Simulation summary

Task: estimate the r2SCAN+rVV10 result for one Pb atom on free-standing monolayer 1H-WS2 with two neighbouring empty S columns (where it lands).
Answer: minimum Pb–S distance 2.94 Å